Q: What does GGA-PBEsol give for cubic SrCaAlNbO6 (space group F-43m) (remark: doubtful: the cell and its end members may not have kept one structure)?
A: The mixing enthalpy with respect to Fm-3m Sr2AlNbO6 and Fm-3m Ca2AlNbO6 is 2.619 meV per atom.